DFT results

| Formula | Space group | Case | Theory | Donor level below the CBM [eV] | Energy separation between the deepest defect level and the nearest band edge [eV] |
|---|---|---|---|---|---|
| Mg2AsN3 | Cmc21 | interstitial Zn | r2SCAN, against HSE06's band edges | 1.09 | 1.11 |